Computed values

* Ag₈CuNi (space group Cmmm), -3% biaxial strain parallel to (001): EAM (force field) strain energy 10.39 meV atom⁻¹, average in-plane stress (tensile positive) -3.708 GPa
* MgY3O (space group Pmmm): SevenNet-l3i5 (machine-learned potential) atomic volume 22.6 Å3/atom
* Hf₃Se₄Te₂ (space group C2/m), -4.5% biaxial strain parallel to (100): rVV10 lowest Γ-point phonon frequency excluding acoustic modes (imaginary reported as negative) 37.35 cm-1
* MgN₄Sc₂Si (space group I4̄2m), at the lattice parameters of MgGa₂SiN₄: DFT-LDA theoretical electronic band gap 2.17 eV
* AcRhH6 (space group R-3m), -1% biaxial strain in the (0001) plane: PET-OMat-S+D3(BJ) (machine-learned potential) average in-plane stress (tensile positive) -1.539 GPa
* Co4HfTiSi4 (space group Cmmm): r²SCAN electronic DOS in a window of about ±0.2 eV centered on the Fermi energy 0.460 states/eV per atom
* VHfTaC3 (space group P-3m1): r²SCAN theoretical electronic band gap 0.00 eV
* In2GaBSb3P (space group Pmm2): GGA-PBEsol atomic volume 26.1 Å3/atom
* Al₃AsSb₂ (space group P3m1), at 0.5 GPa: GGA-PBEsol lowest Γ-point phonon frequency excluding acoustic modes (imaginary reported as negative) 43.64 cm-1, mean phonon thermal conductivity κph at a temperature of 300 K 26.94 W/(m K), basal-plane (⊥ c) lattice thermal conductivity at T = 300 K 28.51 W/(m K), lattice contribution to the c-axis thermal conductivity at 300 K 23.81 W/(m K), mean phonon thermal conductivity κph at 300 K, excluding phonon-isotope scattering 27.34 W/(m K)
* GaLa₂Rh (space group Amm2): GGA-PBEsol (remark: without LO-TO splitting) ω_max(Γ) 168 cm-1
* MgZn4O5 (space group I-4): DFT-LDA lowest Γ-point phonon frequency excluding acoustic modes (imaginary reported as negative) 129.8 cm-1
* Mg₄STe₃ (space group P4̄3m): GGA-PBEsol transverse elastic wave velocity in the polycrystal 1.909 km/s, Debye temperature from elastic constants 205.2 K
* CPb₅Si₂ (space group P3m1): GGA-PBEsol E_form 0.58 eV per atom
* Li2MgBr4 (space group Cmmm): HSE atomic volume 23.8 Å3/atom
* AsBaPd (space group P6̄m2): r²SCAN (remark: doubtful: two programs disagree under PBEsol) ρ(300 K) 32.1 micro-ohm cm
* ZrOsSn (space group P-62m): HSE electronic DOS in a window of about ±0.2 eV centered on the Fermi energy 0.273 states/eV per atom
* Cu₂O₂Sr (space group I4₁/amd), +1.6% uniaxial deformation along [110]: GGA-PBEsol strain energy 0.663 meV atom⁻¹, stress along the uniaxial loading direction (positive for tension) 0.926 GPa
* CdCu (space group P4/mmm): r²SCAN (remark: without LO-TO splitting) ω_max(Γ) 165 cm-1
* MgZnO2 (space group P4/nmm), +3% uniaxial strain along [100], other dimensions held: GGA-PBEsol strain energy 7.450 meV atom⁻¹, stress along the uniaxial loading direction (positive for tension) 8.456 GPa
* C₆Nb₅V (space group P3̄m1): GGA-PBEsol atomic volume 10.6 Å3/atom
* AgAlS₄Sn (space group I4̄), -0.8% biaxial strain parallel to (001): GGA-PBEsol atomic volume 23.0 Å3/atom
* GeSi₃ (space group P2/m), -1.5% biaxial strain parallel to (010): HISS theoretical Eg (direct) 0.845 eV, strain energy 6.931 meV atom⁻¹, average in-plane stress (tensile positive) -3.700 GPa
* S₅Sn₄ (space group I4/m): mBEEF electronic DOS in a window of about ±0.2 eV centered on the Fermi energy 0.399 states/eV per atom
* Ag₃Pt₂ (space group R3̄m): HISS electronic DOS in a window of about ±0.2 eV centered on the Fermi energy 0.295 states/eV per atom
* Ir3Ga2Al (space group P4/mmm), -0.75% biaxial strain in the (001) plane: HSE (remark: without LO-TO splitting) ω_max(Γ) 394 cm-1
* monoclinic AlNbO4 (space group C2/m), +3% uniaxial strain along [010]: GGA-PBEsol strain energy 8.640 meV atom⁻¹, stress along the uniaxial loading direction (positive for tension) 7.754 GPa
* Hg₃SSeTe (space group P3m1): PET-OMat-S (machine-learned potential) elastic constant C44 10.84 GPa, polycrystalline Poisson's ratio ν (Hill average) 0.351, longitudinal sound velocity vl (polycrystalline) 2.779 km/s, transverse elastic wave velocity in the polycrystal 1.330 km/s, Debye temperature from elastic constants 140.9 K
* Ca4Au2BiP (space group P2/m): PET-OMat-S (machine-learned potential) G_VRH 24.91 GPa, VRH Young's modulus 63.31 GPa, polycrystalline Poisson's ratio ν (Hill average) 0.271, longitudinal sound velocity vl (polycrystalline) 3.494 km/s, transverse elastic wave velocity in the polycrystal 1.959 km/s, Debye temperature from elastic constants 220.8 K
* Cd2ScGe (space group P4/mmm): rVV10 electronic DOS in a window of about ±0.2 eV centered on the Fermi energy 0.410 states/eV per atom
* Ag₃Ga₂InO₆ (space group C2/m): r2SCAN+D4 maximum zone-centre phonon frequency ω_max of the modelled cell 660.7 cm-1, ΔE_mix vs. R3̄m AgInO₂ and R3̄m AgGaO₂ 15.14 meV atom⁻¹
* BCs₃O₃ (space group P6₃/m): r²SCAN atomic volume 29.7 Å3/atom
* B₂Cr₂In (space group Cmmm), +3% uniaxial deformation along [010]: GGA-PBEsol lowest Γ-point phonon frequency excluding acoustic modes (imaginary reported as negative) 102.1 cm-1